According to HSE06, lithium tantalum oxide (Li3TaO4) (I-43m) has a formation energy of -2.6 eV/atom.
According to PBEsol, barium lanthanum nickel oxide (BaLa2Ni2O7) (I4/mmm) has a formation energy of -2.3 eV/atom.
According to r2SCAN, NaGdHgF6 (P3) has a formation energy of -3.2 eV/atom.
According to PBE, B3 C7 Sc3 (Pm) has a formation energy of -0.3 eV/atom.
At the r2SCAN level, thallium tin iodide (TlSnI3) (Cmcm) shows a formation energy of -0.6 eV/atom.
At the r2SCAN level, ordered Na0.5Li0.5BeN (Aea2) shows a formation energy of -0.8 eV/atom.
At the PBE level, Ge2 N2 Sr3 (P21/m) shows a formation energy of -0.7 eV/atom.
At the r²SCAN+U level, cobalt hafnium fluoride (CoHfF6) (R-3) shows a formation energy of -3.4 eV/atom.